derived from HSE06, and from the Bethe-Salpeter equation (on r2SCAN's bands, from G0W0's gap), with any spin-orbit correction run on LiSbO2 (C2/c) finished: lowest bright exciton energy (incl. any SOC shift) = 4.18 eV
Boltzmann equation in r2SCAN run on Zn2Mn2GeO8 (C2/m), temperature: 300 finished: mean phonon Γ/ω (r2SCAN, 300 K) = 1.7 %, fraction of the phonon thermal conductivity carried by interband tunneling at 300 K (r2SCAN BTE) = 3.13 %